First-principles data

According to DFT (r2SCAN), orthorhombic La3Pd4Ge4 (Immm) has a resistivity times mean free path along worst axis of 32.2 ×10⁻¹⁶ Ω m².
At the DFT (r2SCAN) level, V4Ge2N (Pbam) shows a resistivity times mean free path along worst axis of 31.3 ×10⁻¹⁶ Ω m².
At the DFT (r2SCAN) level, Ti4MnBe3 (P4/mmm) shows a resistivity times mean free path along worst axis of 67.0 ×10⁻¹⁶ Ω m².
At the DFT (r2SCAN) level, CaY5S6 (C2/m) shows a resistivity times mean free path along worst axis of 18.6 ×10⁻¹⁶ Ω m².
According to DFT (r2SCAN), monoclinic Ti8CO3 (C2/m) has a resistivity times mean free path along worst axis of 23.6 ×10⁻¹⁶ Ω m².
According to DFT (r2SCAN), Nd2AuP3 (Pnma) has a resistivity times mean free path along worst axis of 275 ×10⁻¹⁶ Ω m².
According to DFT (r2SCAN), orthorhombic V12Sn3Bi (Pmmm) has a resistivity times mean free path along worst axis of 34.2 ×10⁻¹⁶ Ω m².
According to DFT (r2SCAN), orthorhombic SrPtAl (Pnma) has a resistivity times mean free path along worst axis of 27.0 ×10⁻¹⁶ Ω m².
According to r2SCAN+U+rVV10, triclinic RbAg2MoBr8 (P-1) has a resistivity times mean free path along worst axis of 209 ×10⁻¹⁶ Ω m² and a spin polarisation of current of 8 %.
At the DFT (r2SCAN) level, Ti12AgIn3 (P4/mmm) shows a resistivity times mean free path along worst axis of 46.9 ×10⁻¹⁶ Ω m² and a spin polarisation of current of 35 %.
At the DFT (r2SCAN) level, rhombohedral Cu4SbP10 (R3m) shows a resistivity times mean free path along worst axis of 73.4 ×10⁻¹⁶ Ω m².
According to DFT (r2SCAN), hexagonal YScRu (P-62m) has a resistivity times mean free path along worst axis of 98.2 ×10⁻¹⁶ Ω m².
At the DFT (r2SCAN) level, K3NpZr2S6 (C2/m) shows a resistivity times mean free path along worst axis of 468 ×10⁻¹⁶ Ω m².
At the DFT (r2SCAN) level, Sc2NiZn16 (R3m) shows a resistivity times mean free path along worst axis of 21.2 ×10⁻¹⁶ Ω m².
According to DFT (r2SCAN), orthorhombic La2Pt4In5 (Fmmm) has a resistivity times mean free path along worst axis of 34.2 ×10⁻¹⁶ Ω m².
According to DFT (r2SCAN), orthorhombic Ti3Nb2MoB4 (Amm2) has a resistivity times mean free path along worst axis of 15.6 ×10⁻¹⁶ Ω m².
According to DFT (r2SCAN), orthorhombic Ce2Pt8P (Amm2) has a resistivity times mean free path along worst axis of 28.6 ×10⁻¹⁶ Ω m² and a spin polarisation of current of -25 %.
At the DFT (r2SCAN) level, monoclinic Cu2NiS3 (Cc) shows a resistivity times mean free path along worst axis of 23.8 ×10⁻¹⁶ Ω m².
According to DFT (r2SCAN), orthorhombic HoOsB2 (Pnma) has a resistivity times mean free path along worst axis of 36.7 ×10⁻¹⁶ Ω m².
At the DFT (r2SCAN) level, Hf12Al3Sn (P4/mmm) shows a resistivity times mean free path along worst axis of 24.4 ×10⁻¹⁶ Ω m².
At the DFT (r2SCAN) level, tetragonal CrPd6Te2 (I4mm) shows a resistivity times mean free path along worst axis of 41.0 ×10⁻¹⁶ Ω m².
At the DFT (r2SCAN) level, orthorhombic ScGeSi (Cmcm) shows a resistivity times mean free path along worst axis of 18.6 ×10⁻¹⁶ Ω m².
According to DFT (r2SCAN), CaPtInSn (Cmc21) has a resistivity times mean free path along worst axis of 27.8 ×10⁻¹⁶ Ω m².
According to DFT (r2SCAN), Sc4Ru3Ir (I4/mmm) has a resistivity times mean free path along worst axis of 8.72 ×10⁻¹⁶ Ω m².